Calculated properties

- IrCo5Al6 (space group Cmmm, #65), (010) facet, 6.1-Å-thick slab: HSE06 hybrid DFT work function 4.67 eV
- Ga-III (space group I4/mmm), (101) surface, 9.5 Å film: OFR2 (remark: doubtful) density of states within about 0.2 eV of the Fermi level 0.282 states/eV per atom